formula; symmetry; functional; magnetic moment [μB/atom]; lab value
half-Heusler MnNiSb; F-43m; rVV10; 1.3; saturation moment per atom = 1.28 μB (C1b)